When a (11$\bar{2}$0)-oriented surface of intermetallic Ru$_{2}$Ni$_{3}$Cu$_{2}$ (space group #160) (3.9 Å thick) is calculated with PBEsol, the net magnetic moment is 0.20 μB per atom.